Simulation summary

detailed balance with unit sticking on r²SCAN+rVV10//rev-vdW-DF2 run on Si(CH3)3(OC(CH3)(CHC(CH3)(O))) adsorbed on Ru(0001) (remark: the same calculation in rev-vdW-DF2 missed its lab check on binding energies) finished: log10 of the desorption rate constant in s⁻¹ (200 °C) = -11.6, log10 of the desorption rate constant in s⁻¹ (300 °C) = -6.0, log10 of the desorption rate constant in s⁻¹ (400 °C) = -2.0
HSE06 on r²SCAN+rVV10 geometries run on hexagonal 2H-WSe2 (P63/mmc) with Se sites 2.08% occupied by As (6.7×10²⁰ dopants/cm³), bulk layered crystal, periodic array of neutral dopants, at the undoped r2SCAN+rVV10 lattice, no spin-orbit coupling (remark: this method missed its lab check; the sampled k-points may miss some valleys) finished: optical effective mass of the holes = 0.782 m_e, unscreened plasma energy = 1.09 eV